## AlTi2N in P63/mmc, no. 194, Zn diffusing by the vacancy mechanism, replacing aluminum, with an aluminum-site vacancy as its partner
RPBE on r2SCAN geometries results
remark: not checked against measurements; activation energies built on it missed their lab check
in-plane migration barrier, (001) plane: 0.68 eV
maximum saddle-point energy of the dopant-moving jumps, with the lowest dopant–vacancy pair as zero: 0.61 eV